Computed values

Q: What does r2SCAN give for Rh4BaLi2Ge2 (space group P4/mmm, #123)?
A: The enthalpy of formation is -0.43 eV per atom.